Calculated properties

Q: What does HSE06 hybrid DFT give for nitrogen on the oxygen site (NO) in alpha-quartz SiO$_{2}$ in #154 (M$_{tot}$ = 2 μ_B at q = +1, M$_{tot}$ = 1 μ_B at q = 0) (remark: such values missed their lab check)?
A: The emission FWHM at 0 K for electron capture in charge state +1 is 0.74 eV.

Task: estimate the LAK on r²SCAN geometries result for an O atom (bonded to 1 In, 1 Ga and 2 Zn; 3.28 Å from the defect) at interstitial H (charge +1; as a hydroxyl; nearest metals Zn at 2.5 Å, Ga at 2.5 Å, In at 2.6 Å, In at 3.4 Å and In at 3.4 Å) in amorphous InGaZnO4 (remark: such values missed their lab check; a learned potential made the glass).
Answer: ¹⁷O quadrupole coupling constant (C_Q) 3.39 MHz

Q: What does LAK on r²SCAN geometries give for a Ga atom (neighbours O at 1.84, 1.86 and 1.90 Å; nearest metal Ga at 2.91 Å; 1.82 Å from the defect) with the most spin in its sphere at an O vacancy (charge +1; the missing O was bonded to 3 Ga; nearest metals Ga at 1.8 Å, Ga at 1.8 Å, Ga at 2.0 Å, Ga at 3.3 Å and Ga at 3.5 Å) in amorphous In-Ga oxide (In:Ga = 1:5) (remark: not checked against measurements; a learned potential made the glass; the isotropic part lacks core polarization; this form is never the stable one in HSE06)?
A: The ⁶⁹Ga isotropic HFC constant is 2263 MHz, the ⁶⁹Ga principal hyperfine coupling (smallest in magnitude) is 2186 MHz, the intermediate-magnitude principal value of the ⁶⁹Ga hyperfine tensor is 2190 MHz and the ⁶⁹Ga hyperfine tensor eigenvalue of greatest magnitude is 2414 MHz.

Q: What does r2SCAN meta-GGA give for the chromium interstitial ($\mathrm{Cr_{i}}$) in cubic diamond (C) (remark: this charge state isn't settled)?
A: The Bader charge of the Cr atom in charge state -2 is 1.06 e.

Q: What does rev-vdW-DF2 give for the NiCl$_{2}$ + SiI$_{3}$ → NiCl + SiClI$_{3}$ reaction with all species adsorbed on Si-terminated NiSi$_{2}$(111) (remark: this method puts whole depositions too far uphill)?
A: The energy of reaction with all species adsorbed separately is 0.34 eV.

Q: What does r2SCAN meta-GGA give for an O atom (bonded to 2 In, 1 Ga and 1 Zn at 1.88 to 2.27 Å) in a-In–Ga–Zn–O with cation ratio In:Ga:Zn = 3:1:2 (quenched sample no. 2, free of defects) (remark: such values missed their lab check; a learned potential made the glass; the sign means little, as η is near 1)?
A: The ¹⁷O quadrupole coupling constant (C_Q) is 2.11 MHz and the electric field gradient asymmetry parameter is 0.92.

Q: What does PBEsol on r²SCAN+rVV10 geometries give for rutile-type TiO$_{2}$ with 2 substitutional Y on the Ti sublattice and 1 vacancy on the O sublattice per 8-formula-unit cell (IrO$_{2}$-clamped (110) epitaxial film, most stable arrangement identified, space group Cm, ideal rutile axis convention with a ≤ b) (remark: this method missed its lab check; the rutile cell is partly reconstructed; for one orientation of the dopants)?
A: The ε$_{∞}$,aa is 5.32, the ε$_{∞}$ (E ∥ b) is 5.62 and the high-frequency relative permittivity parallel to the c axis is 6.03.

Task: estimate the PBE0-D3(BJ)/SMD//B3LYP-D4 result for the aqueous reaction of HF with Si(NH$_{2}$)$_{2}$(OH)–NH$_{2}$ (a molecular model of silicon nitride) to cleave the Si–N linkage (explicit solvation by 3 further H2O, 1 mol dm⁻³ etchant, by an associative mechanism) (remark: this method missed its lab check; ωB97M-V's Si-N barriers are far below those from measured etch rates).
Answer: activation free energy at 25 °C (largest rise from the reactants or any earlier minimum) 29.0 kJ mol⁻¹ and log10 k (Eyring, per bond, k in s⁻¹, 25 °C, 1 M etchant) 7.7

Q: What does LAK + Landauer transport give for chlorine at a Σ7 (321)[$\bar{1}$11] symmetrical tilt grain boundary in body-centered cubic molybdenum (interstitial solute, N/A = 1.08 nm⁻²) (remark: the same calculation in r2SCAN missed its lab check on pure metals' clean boundaries; may not be converged)?
A: The increase in resistance-area product over the clean boundary is 0.064 fΩ m², the specific resistance is 0.866 fΩ m², the 1 − T̄ (T̄ = mean electron transmission probability) is 49.8 % and the G/A (Landauer) is 0.5752 ×10¹⁵ S/m².

Q: What does scalar-relativistic r²SCAN give for a two-atom system of uncharged La and W in free space (lowest-energy state found, ratio of the interatomic potential to the unscreened nuclear repulsion) (remark: not checked against measurements; r2SCAN's free La atom has a configuration that isn't the lowest in CCSD(T); lacks spin-orbit coupling, which matters here)?
A: The ratio of the interatomic potential to the unscreened nuclear Coulomb repulsion at 1.8 Å is 9.81e-05, the ratio of the interatomic potential to the unscreened nuclear Coulomb repulsion at 2 Å is -5.59e-05 and the ratio of the interatomic potential to the unscreened nuclear Coulomb repulsion at 2.2 Å is -0.000107.

Q: What does HSE06 hybrid DFT give for Si-substituted Pca2₁ HfO$_{2}$, 3.12% of cation sites (zero stress, single Hf$_{31}$SiO$_{64}$ SQS, single domain, axis 1 ∥ long axis, axis 3 ∥ P (fluorite reference)) (remark: not checked against measurements)?
A: The stiffness coefficient C44 is 90 GPa, the stiffness coefficient C55 is 69 GPa and the stiffness coefficient C66 is 116 GPa.

Task: estimate the DFT (PBEsol) result for Ta segregant at the Ti-terminated Cu(111)/TiN(111) coincidence interface (0.66 nm² of interface per solute atom, surface cell ratio 4:3, relative rotation 30°, residual TiN strain -2.4% / -2.4%) (remark: the same calculation in r2SCAN missed its lab check; an idealized interface, with no sites tried inside the TiN; the conductor would break within itself first).
Answer: Rice-Wang change in work of separation per solute atom, solute on the Cu fracture surface (negative if embrittling) 0.41 eV